Computed values

H2O2* on Rh(111) at an EtCp precoverage of 1.9 nm⁻², slab cell with a surface area of 1.57 nm² | r²SCAN+rVV10//rev-vdW-DF2 (remark: the same calculation in rev-vdW-DF2 missed its lab check on clean surfaces; the slab's lower magnetic state isn't used) | chemisorption or physisorption energy (negative if bound) -0.75 eV
adsorbed Cl atom on O-precovered Ru(0001), O precoverage 9.8 × 10¹⁴ cm⁻², slab cell with a surface area of 1.02 nm² | optB88-vdW//rev-vdW-DF2 (remark: the same calculation in rev-vdW-DF2 missed its lab check on clean surfaces) | chemisorption or physisorption energy (negative if bound) -3.13 eV | adsorption energy difference from the bare surface (positive if weaker) 0.80 eV
hexafluoroacetylacetone (enol) adsorbed on hydroxylated monoclinic HfO2(-111), with 2.3 terminal OH, 2.3 bridging OH and 2.3 H2O per nm², coverage 0.76 per nm², intact | rev-vdW-DF2//r²SCAN+rVV10 (remark: not checked against measurements; at best metastable, as a reacted form is lower in r2SCAN+rVV10; a bond of the surface opens) | E_slab+ads − E_slab − E_ads,free -0.49 eV
CH3CH(CH3)CH3 adsorbed on Al-terminated γ-TiAl(110) precovered with 4.4 Al(CH3) per nm², 1.37 nm² cell | rev-vdW-DF2 (remark: this method missed its lab check on clean surfaces) | chemisorption or physisorption energy (negative if bound) -0.33 eV | adsorption energy difference from the bare surface (positive if weaker) -0.01 eV
H2 adsorbed on Mo(110) precovered with 2.3 (EtCp) per nm², 1.75 nm² cell | optB88-vdW//rev-vdW-DF2 (remark: the same calculation in rev-vdW-DF2 missed its lab check on clean surfaces; an adsorbed state may be short-lived; it may split as it lands) | chemisorption or physisorption energy (negative if bound) -0.10 eV
SiH3N(CH3)2 adsorbed on Ru/Si-terminated CsCl-type RuSi(110) precovered with 3.1 PF3 per nm², 0.97 nm² cell | r²SCAN+rVV10//rev-vdW-DF2 (remark: the same calculation in rev-vdW-DF2 missed its lab check on clean surfaces) | chemisorption or physisorption energy (negative if bound) -1.72 eV
CoCp(CO)2 adsorbed on Co/Si-terminated CoSi(100) precovered with 6.4 Cl per nm², slab cell with a surface area of 1.56 nm² | rev-vdW-DF2 (remark: this method missed its lab check on clean surfaces; the surface itself rearranges; the layer rearranges into a higher form than its reference, and a lower one may exist) | chemisorption or physisorption energy (negative if bound) -1.34 eV | adsorption energy difference from the bare surface (positive if weaker) 0.88 eV
acetylacetone (enol) adsorbed on AlN(0001), with OH on three in four of the top Al atoms and H2O on the rest, adsorbed as the whole molecule, 1.00 per square nanometre | r²SCAN+rVV10 (remark: not checked against measurements; the slab has an unscreened polarization field; the surface is metastable, as it has a lower form) | E_slab+ads − E_slab − E_ads,free -0.68 eV
CO* on Al-terminated Ni2Al3(10-11) | r²SCAN+rVV10//rev-vdW-DF2 (remark: the same calculation in rev-vdW-DF2 missed its lab check) | chemisorption or physisorption energy (negative if bound) -1.64 eV | reaction energy to form it from the gases CH4, H2O and H2 1.44 eV
InMe3 adsorbed on amorphous Ta2O5 with 4.7 OH per nm², coverage 0.79 per nm², intact | ωB97M-V//r²SCAN+rVV10 (remark: not checked against measurements; partly dissociated, with a bond stretched by over 18%; distant slab atoms move, so it may depend on the cell's size; one small patch, and a learned potential made the glass; the surface is metastable, as it has a lower form) | E_slab+ads − E_slab − E_ads,free -1.29 eV
I(ads) on NbSi2(10-12) (Si termination, Cl precoverage 9.1 nm⁻²), slab cell with a surface area of 1.53 nm² | RPBE//rev-vdW-DF2 (remark: the same calculation in rev-vdW-DF2 missed its lab check on clean surfaces; the surface itself rearranges; the layer rearranges into a higher form than its reference, and a lower one may exist; the layer has a lower arrangement that the search missed; the search may have missed a lower arrangement of the layer; may include a further rebuilding of the surface) | chemisorption or physisorption energy (negative if bound) -0.78 eV | adsorption energy difference from the bare surface (positive if weaker) 1.47 eV
NH2/GaAs(110)-(OH,H) with one OH on every top Ga and one H on every top As, adsorbed as the whole molecule, 0.74 per square nanometre | ωB97M-V//r²SCAN+rVV10 (remark: not checked against measurements; the surface is metastable, as it has a lower form; at best metastable, as a reacted form is lower in r2SCAN+rVV10; a bond of the surface opens) | E_slab+ads − E_slab − E_ads,free -0.98 eV
SiH4 adsorbed on Cl-precovered (7.8 nm⁻²) Si-terminated NiSi2(111), slab cell with a surface area of 1.15 nm² | r²SCAN+rVV10//rev-vdW-DF2 (remark: the same calculation in rev-vdW-DF2 missed its lab check on clean surfaces) | chemisorption or physisorption energy (negative if bound) -0.15 eV | adsorption energy difference from the bare surface (positive if weaker) 0.06 eV
hexafluorobutadiene adsorbed on hydroxylated wurtzite ZnO(0001), with 5.6 bridging OH per nm², adsorbed as the whole molecule, 0.92 per square nanometre | rev-vdW-DF2//r²SCAN+rVV10 (remark: not checked against measurements; the slab has an unscreened polarization field; a bond of the surface opens) | E_slab+ads − E_slab − E_ads,free -2.25 eV
CH3CHCH2/Pt(111) | optB88-vdW//rev-vdW-DF2 (remark: the same calculation in rev-vdW-DF2 missed its lab check) | chemisorption or physisorption energy (negative if bound) -1.48 eV | formation energy ΔEf with respect to gaseous CH4 and H2 1.32 eV
Co(acac)3 adsorbed on Si-terminated CoSi2(111) precovered with 16.1 Si per nm², 1.49 nm² cell, acac: acetylacetonate | optB88-vdW//rev-vdW-DF2 (remark: the same calculation in rev-vdW-DF2 missed its lab check on clean surfaces) | chemisorption or physisorption energy (negative if bound) -1.95 eV